Computed values

Formula & Symmetry & Functional & Remark & E$_f$ [eV per atom] & experimental value \\
\hline
hexagonal In1 N1 V2 & #194 & DFT (PBEsol) & - & -0.73 & - \\
trigonal Ba1 Ca1 & #164 & DFT (r2SCAN) & - & 0.07 & - \\
monoclinic C4 Mo1 Ti2 V1 & #10 & LAK & doubtful: it includes the strain energy of another functional's geometry & -0.60 & - \\
defect chalcopyrite CdGa$_2$Te$_4$ & #82 & DFT (r2SCAN) & - & -0.47 & - \\
monoclinic Si6 Ti1 W1 Zr1 & #3 & DFT (PBEsol) & - & -0.57 & - \\
tetragonal Ca1 Ge1 P1 Pd2 & #107 & hybrid DFT (HSE06) & doubtful: it includes the strain energy of another functional's geometry & -0.89 & - \\
hexagonal P1 Ta1 Zr1 & #189 & AM05 & - & -1.00 & - \\
tetragonal Al3 Ni2 Ru1 & #123 & DFT (r2SCAN) & - & -0.73 & - \\
MgTiPdIn & P4mm & AM05 & - & -0.39 & - \\
orthorhombic Ba1 Ca1 Cd1 Sb2 & #36 & DFT (PBEsol) & - & -0.90 & - \\
orthorhombic S2 Se1 Sr4 Te1 & #47 & hybrid DFT (HSE06) & - & -2.16 & - \\
tetragonal Ga4 In1 Sb5 & #119 & optB88-vdW & - & -0.13 & - \\
Cu2Zn3 & P-3m1 & RPA@r2SCAN & - & -0.03 & Cu2Zn3 (phase not stated): formation enthalpy = -16 kcal/mol (298 K) \\
orthorhombic Al1 Na1 Po1 Te1 & #46 & r2SCAN+D3(BJ)-ATM & - & -0.70 & - \\
rhombohedral C1 O1 Sc2 & #166 & BEEF-vdW & - & -1.87 & - \\
cubic Hf2 Mo1 Pt1 & #225 & r2SCAN+D3(BJ) & - & -0.68 & - \\
HgZn3Te4 & Pmm2 & DFT (r2SCAN) & - & -0.46 & - \\
monoclinic Al1 Ga1 Se3 & #9 & DFT (r2SCAN) & - & -0.85 & - \\
CsRbGe2F6 & Pm & DFT (LDA) & - & -2.63 & - \\
tetragonal Ag1 C2 Na1 & #123 & vdW-DF2 & - & 0.04 & - \\
monoclinic Cd1 Hg1 Se1 Te3 Zn2 & #8 & PET-OMAD-S (machine-learned potential) & - & -0.36 & - \\
orthorhombic C1 N2 V3 & #38 & LAK & doubtful: it includes the strain energy of another functional's geometry & -0.75 & - \\
hexagonal La1 P1 Pd1 & #194 & DFT (PBEsol) & - & -1.34 & - \\
orthorhombic Mo1 Ni1 Ti1 & #69 & DFT (PBEsol) & - & -0.20 & - \\